Computed values

| formula | symmetry | case | theory | remark | result |
|---|---|---|---|---|---|
| tetragonal (P42/nmc) HfO2 with Y on 12.5% of the cation sites and compensating vacancies on 3.12% of the O sites | - | clamped to the polar phase's (001) plane at -2% biaxial strain, in its own lowest orientation, one quasi-random Hf28Y4O62 cell | r2SCAN+rVV10 | the tetragonal cell is distorted, and is tetragonal only on average | density 10.005 g/cm³; effective polar phonon frequency 249 cm-1 |
| solid Ga(C9H15O2)3 (C9H15O2 has SMILES CCCCC(C(C)=O)=C(C)[O-]) | - | molecular crystal, space group P-1, 2 formula units per primitive cell, hypothetical packing copied from the Co analogue | rev-vdW-DF2 | - | density 1.320 g/cm³ |
| NiSi | Pnma | randomly placed Ti atoms on Ni sites, 12.0 per 100 lattice sites, or 24% of the Ni sites | GGA-PBEsol | the lattice partly rebuilt itself on relaxing; a cell changed shape, which a film might not allow | density 5.50 g/cm³; relative volume difference from the pristine crystal with the same number of sites (uncertain by 0.5 percentage points or more) 7.3 % |
| non-crystalline WO3 | - | over 3 cells of 108 atoms | r2SCAN+rVV10 | a learned potential made the glass; its cells are open ones, with large voids | density 4.88 g/cm³ |
| Mo | Im-3m | randomly placed In atoms on Mo sites, 3.0 per 100 lattice sites | GGA-PBEsol | - | density 10.4 g/cm³; relative volume difference from the pristine crystal with the same number of sites (uncertain by 0.5 percentage points or more) 0.8 % |
| ScAl3 | Pm-3m, no. 221 | random distribution of Ru on the Al sublattice, 5.8 per 100 lattice sites, or 8% of the Al sites | GGA-PBEsol | - | density 3.55 g/cm³; relative volume difference from the pristine crystal with the same number of sites (uncertain by 0.5 percentage points or more) -1.3 % |
| NiAl | Pm-3m | randomly placed Zn atoms on Al sites, 6.1 per 100 lattice sites, or 12% of the Al sites | GGA-PBEsol | - | density 6.42 g/cm³; relative volume difference from the pristine crystal with the same number of sites (uncertain by 0.5 percentage points or more) 0.1 % |